crystal, symmetry, system, functional, remark, result
Cu5Ni7, "P3m1, trigonal", -, PET-OMat-S (machine-learned potential), -, elastic constant C44 51.46 GPa; Poisson's ratio (Hill average) 0.328; longitudinal speed of sound in a polycrystal 5.498 km/s; transverse speed of sound in a polycrystal 2.780 km/s; elastic Debye temperature 415.4 K
PbH3BrClF, Pnma, on the lattice of SnH3BrClF, r2SCAN+rVV10, -, hole mass (harmonic mean over directions) 2.561 m_e
AlAs2In, "P3m1, trigonal", on the lattice of InAlP2, DFT (LDA), -, theoretical smallest direct gap 0.930 eV
Ca2MnSbO6, C2/m, -, PBEsol+SOC, not the ground state, "largest spin moment on one atom 3.552 μB; largest orbital moment on one atom, in size 0.006 μB"
HgKSbSr, "P-43m, cubic", -, DFT (PBEsol), -, volume 32.5 Å³/atom
NiGaF6, R-3, no spin, DFT (LDA), -, density of states within about 0.4 eV of the Fermi level 0.609 states/eV per atom
Cd2In3VZn, "C2/m, monoclinic", -, HSE12, -, density of states within about 0.2 eV of the Fermi level 0.266 states/eV per atom
Co5Al3, P3m1, on the lattice of Cu5Al3, EAM (force field), -, bulk modulus 91 GPa
Cl5CuFr2, "P4/mmm, tetragonal", -, r2SCAN+SOC, -, "largest spin moment on one atom 0.530 μB; largest orbital moment on one atom, in size 0.038 μB"
CrNb3, "P63/mmc, hexagonal", -, hybrid DFT (HSE06), -, density of states within about 0.4 eV of the Fermi level 0.536 states/eV per atom; energy relative to the C2/m structure 89.26 meV/atom
CoFe10Ni, "P-1, triclinic", -, DFT (PBEsol), -, density of states within about 0.4 eV of the Fermi level 0.915 states/eV per atom; spin polarisation near the Fermi level -8.24 %; largest spin moment on one atom 2.508 μB
Al4CrPt2, "R-3m, rhombohedral", -, MACE-MPA-0 (machine-learned potential), -, formation energy -0.79 eV/atom
BaAg2Ga3, P6/mmm, -, TPSS, doubtful: it includes the strain energy of another functional's geometry, formation energy -0.30 eV/atom
Pt7Ni, Fm-3m, spins alternating (111) planes, DFT (PBEsol), -, theoretical band gap 0.00 eV
PNO2F6, C2/m, at 1 GPa, HSE06+D3, -, volume 11.6 Å³/atom
Hf2MnS4, "C2/m, monoclinic", -, SevenNet-l3i5 (machine-learned potential), -, shear modulus (Hill average) 39.71 GPa; Young's modulus (Hill average) 102.7 GPa; Poisson's ratio (Hill average) 0.294; longitudinal speed of sound in a polycrystal 4.457 km/s; transverse speed of sound in a polycrystal 2.408 km/s; elastic Debye temperature 301.4 K